Simulation summary

hexagonal gallium nitride, H_{i}–In_{Ga} pair, charge +1, Cs symmetry, atom: the defect's H, with 1 N as neighbours
functional: r²SCAN
Einstein wavenumber ν̃_E in the stiffest direction with the remaining atoms held fixed: 3162 cm^-1
single-atom vibrational frequency along the axis of intermediate stiffness with all other atoms frozen: 897 cm^-1
single-atom vibrational frequency in the softest direction with all other atoms frozen: 865 cm^-1

the aqueous cleavage of the Si-O bond of Si(CH3)3-OH (a cluster model of a low-k organosilicate) by HF with H3O⁺, 3 further explicit waters, etchant at 1 mol/L, its parts already together, direct path with no adduct
functional: ωB97M-V/SMD//B3LYP-D4
remark: this method missed its lab check
gas-phase electronic contribution to the activation free energy at 25 °C: -51.7 kJ mol⁻¹
ΔΔG‡_solv (continuum model, 25 °C): 45.7 kJ mol⁻¹
contribution of the zero-point energy change to the free energy of activation at 25 °C: 9.2 kJ mol⁻¹
thermal enthalpy contribution to the Gibbs free energy of activation at 25 °C: 2.1 kJ mol⁻¹
activation entropy term −TΔS‡ at 25 °C: 48.1 kJ mol⁻¹